| Compound | Symmetry | Case | Functional | Remark | Result |
|---|---|---|---|---|---|
| tetragonal dititanium nitride | P4₂/mnm | H interstitial migration, no tunneling, in the fastest direction, along [001], under 1 bar of H2, as if the solution stayed dilute and no compound formed | r²SCAN+rVV10 + harmonic transition-state theory on rescaled r²SCAN geometries and vibrations | not checked against measurements; rough, as the barrier is comparable to kT; beyond the dilute limit, so only a formal value | log10 permeability in atoms/(m·s) at 100 °C 25.2; log10 permeability in atoms/(m·s) at 400 °C 22.5; log10 permeability in atoms/(m·s) at 800 °C 21.2 |
| short-circuited capacitor of tetragonal P4mm BaTiO₃(001) with TiC(001) electrodes | - | 17 cation planes thick, ending in BaO, rock-salt TiC strained to fit the film, abrupt single-domain model, planes counted from the interface that the polarization points away from | r²SCAN+rVV10 | not checked against measurements; the electrode is strained by up to 8.2% | plane-resolved DOS at E = E_F in cation plane no. 1 0.0041 per eV per cation; plane-resolved DOS at E = E_F in cation plane no. 2 0.25 per eV per cation; plane-resolved DOS at E = E_F in cation plane no. 3 0.0023 per eV per cation; plane-resolved DOS at E = E_F in cation plane no. 4 0.14 per eV per cation; plane-resolved DOS at E = E_F in cation plane no. 5 0.0013 per eV per cation; plane-resolved DOS at E = E_F in cation plane no. 6 0.073 per eV per cation |
| hcp lead | - | - | HSE06 | not checked against measurements; the lattice has imaginary phonons at 295 K in one or more functionals | A_FS (sum of spin-up and spin-down) 35.7 Å⁻²; ⟨v_F⟩ 14.8 ×10⁵ m/s; density of states at the Fermi level 0.489 states/(eV atom) |
| C2H4 adsorbed on Si-terminated ZrSi2(021) (axes c < a < b) | - | - | RPBE//rev-vdW-DF2 | the same calculation in rev-vdW-DF2 missed its lab check | adsorbate binding energy (negative = attractive) -0.53 eV; formation energy ΔE_f with respect to gaseous CH₄ and H₂ 1.90 eV |